DFT results

formula & symmetry & functional & energy of mixing from Cd3Zn3Se5Te and Cd3Mg3Se5Te in the Cm structure [meV/atom] \\
\hline
Cd3Mg2ZnSe5Te & #8 & hybrid DFT (HSE06) & 9.129 \\